Simulation summary

HISS predicts that W8Pd in I4/mmm has a density of states within about 0.2 eV of the Fermi level of 0.487 states/eV per atom.
MACE-MPA-0 (machine-learned potential) predicts that CuHg2InS4 in Cm (remark: without LO-TO splitting) has a highest zone-center phonon frequency of 295 cm⁻¹.
PBEsol gives VPtSi in P63/mmc a formation energy of -0.61 eV per atom.
PET-OMAD-S (machine-learned potential) gives In2Al2AsBi3 in P-4m2 a bulk modulus of 43 GPa.
rVV10 gives Hf6TeSe3 in Amm2 (+1% biaxial strain in the (001) plane) (remark: without LO-TO splitting) a highest zone-center phonon frequency of 188 cm⁻¹.
HSE06 predicts that Ti4SeS in P-6m2 (remark: doubtful: it includes the strain energy of another functional's geometry) has a formation energy of -0.96 eV per atom.
HSE06 predicts that BaSr3S4 in Cmmm has a formation energy of -2.32 eV per atom.
PET-OMat-S (machine-learned potential) gives Nb5Ru in P4/mmm an elastic constant C44 of 31.70 GPa, a Poisson's ratio (Hill average) of 0.394, a longitudinal speed of sound in a polycrystal of 5.296 km/s, a transverse speed of sound in a polycrystal of 2.215 km/s and an elastic Debye temperature of 287.1 K.
BLYP gives ScCdGa in P-6m2 a theoretical band gap of 0.00 eV.
r2SCAN+rVV10 predicts that TiTe2 in R-3m has a density of states within about 0.2 eV of the Fermi level of 0.412 states/eV per atom and a mean Fermi velocity of 4.016 10⁵ m/s.
LDA (VWN) predicts that RbCl2F in P4/mmm (+1% uniaxial strain along [100]) has a theoretical band gap of 2.35 eV.
HSE06 gives Nb2AlN in R-3m a volume of 14.0 Å³ per atom.